[DFT-PBEsol] CaLaPt4 [C2/m, monoclinic]: cell volume per atom = 21.7 Å³/atom
[DFT-PBEsol] TiRu2P2 [I4/mmm, tetragonal]: product of resistivity and electron mean free path in the ab plane = 14.48 10⁻¹⁶ Ω m², ρ0 × λ (∥ c) = 9.255 10⁻¹⁶ Ω m², ν (Hill average) = 0.355, vL (polycrystal) = 6.596 km s⁻¹, polycrystalline transverse sound velocity = 3.125 km s⁻¹, ΘD (elastic) = 435.1 K